DFT results

- (0001) face of graphite, one impact of a neutral 42 eV Ar atom, incident along the normal, on a line that passes 0.08 Å from C at the top and 1.36 Å from C at the top, slab at 0 K: r²SCAN molecular dynamics (remark: one trajectory, not a mean) greatest depth of the Ar (below the host's highest atom, negative above it) -0.16 Å, closest approach of the projectile to any C atom 1.31 Å, greatest recoil energy of any of the slab's C atoms 11.29 eV
- single layer of MoS$_{2}$, one impact of a neutral 15 eV Ar atom, incident along the normal, on a line that passes 1.44 Å from S at the top and 1.89 Å from S at the top, slab at 0 K: RPBE molecular dynamics (remark: not checked against measurements; one trajectory, not a mean) greatest depth of the Ar (below the host's highest atom, negative above it) -0.50 Å, greatest recoil energy of any of the slab's atoms 2.02 eV
- Si(100)-(2×1), with one Cl on each dimer atom, one impact of a neutral 15 eV Ar atom, incident along the normal, aimed at a point 0.1 Å from the highest Si atom, on a line that passes 0.75 Å from Cl 1.9 Å above the top and 0.10 Å from Si at the top, slab at 0 K: r²SCAN molecular dynamics (remark: one trajectory, not a mean) greatest depth of the Ar (below the host's highest atom, negative above it) -2.62 Å, closest approach of the projectile to any Cl atom 1.86 Å, closest approach of the projectile to any Si atom 3.02 Å, greatest recoil energy of any of the slab's Si atoms 1.68 eV, greatest recoil energy of any of the slab's Cl atoms 8.73 eV
- rearranged a-Si$_{3}$N$_{4}$ slab with NH$_{2}$ and NH species, one impact of a neutral 50 eV Ar atom, incident along the normal, on a line that passes 1.12 Å from N 4.2 Å below the top and 0.41 Å from Si 5.2 Å below the top, slab at 0 K: r²SCAN molecular dynamics (remark: one trajectory, not a mean; a learned potential made the glass) greatest depth of the Ar (below the host's highest atom, negative above it) 4.55 Å, closest approach of the projectile to any H atom 1.85 Å, closest approach of the projectile to any N atom 1.65 Å, closest approach of the projectile to any Si atom 1.48 Å, greatest recoil energy of any of the slab's Si atoms 9.11 eV, greatest recoil energy of any of the slab's N atoms 9.17 eV